Calculated properties

Q: What does hybrid DFT (HSE06) give for a Ga-on-Zr substitution (Ga_Zr) in baddeleyite (zirconium oxide) (charge 0, spin 1/2, about C1 symmetry, nucleus: Zr with 7 O at 2.05 to 2.29 Å, 2.29 Å from the atom with the most spin) (remark: a lower, rearranged state exists; the isotropic part is numerically unsure by about 3 MHz; the isotropic part lacks core polarization)?
A: The principal ⁹¹Zr hyperfine value (smallest in size) is 8.23 MHz, the principal ⁹¹Zr hyperfine value (middle in size) is 8.83 MHz and the principal ⁹¹Zr hyperfine value (largest in size) is 10.3 MHz.